DFT results

| Compound | Symmetry | Case | Functional | Conduction-band effective mass [mₑ] |
|---|---|---|---|---|
| trigonal W3Se2Te4 | #156 | ε_[1-100] = -0.8%, uniaxial | SCAN | 0.40 |
| C6H10Cl4N4Pt | P-1 | at 0.5 GPa | r2SCAN+rVV10 | 2.59 |